HgTl2GeTe4 (I-42m)
functional: r2SCAN+rVV10
mean on site force constant (Tl): 21 N/m
mean on site force constant (Hg): 56 N/m
mean on site force constant (Ge): 149 N/m
mean on site force constant (Te): 75 N/m

LiSr2BeB3O8 (P2_1/c)
functional: r2SCAN meta-GGA
remark: without LO-TO splitting
top optical phonon: 1456 cm⁻¹